DLPNO-CCSD(T)/CBS//B3LYP-D4 plus ωB97M-V/SMD solvation gives the splitting of the Si–Si bond of the Si model cluster SiH₃-SiH₃ on reaction with the OH⁻ anion under aqueous conditions (6 extra explicit H2O, [etchant] = 1 M, associative pathway) (remark: this method missed its lab check) a product-complex free energy at 25 °C, referenced to the free reactants of -78.7 kJ/mol.

r2SCAN-D4/SMD//B3LYP-D4 gives the H₃O⁺-assisted cleavage of the Si–N bond of Si(NH₂)(OH)₂-NHSiH₃ (a Si3N4 model cluster) by H₃PO₄ in water (associative mechanism, 3 additional explicit waters, preformed etchant complex at 1 mol/L) (remark: this method missed its lab check) a product-complex free energy at 25 °C, referenced to the free reactants of -69.9 kJ/mol.